HSE06 hybrid DFT run on AlN (aluminum nitride), antimony on the nitrogen site, charge +3, spin 3/2, about C3v symmetry (remark: the ground state is unsure) finished: total aluminum spin population = 0.49 electrons, total nitrogen spin population = 1.19 electrons, total antimony spin population = 1.32 electrons
HSE06 on r2SCAN geometries run on amorphous indium gallium zinc oxide with an atomic ratio of In:Ga:Zn = 4:1:1, O atom (bonded to 3 In, 1 Ga and 1 Zn; to 3 In and 1 Zn without the defect; 3.27 Å from the defect) at interstitial H (charge +1; as a hydroxyl; nearest metals Ga at 2.7 Å, In at 2.7 Å, In at 2.8 Å, In at 2.9 Å and In at 3.0 Å) (remark: such values missed their lab check; a learned potential made the glass; includes a lasting rearrangement of the glass) finished: NQCC C_Q for ¹⁷O = 3.17 MHz